Compound; System; Functional; Remark; d_min(Au-Au) in the cluster [Å]; Nearest-neighbour distance to surface Te [Å]; Σq_Bader over the cluster atoms [e]; Total Hirshfeld spin moment of the cluster [μB]; Metal–support adhesion energy of the whole cluster, with the free cluster held in its adsorbed shape (positive if bound) [eV]
a 4-atom Au cluster on monolayer MoTe2; lowest flat-lying form; r2SCAN+rVV10; the flat form isn't level; 2.57; 2.57; -0.54; 0.0; 3.06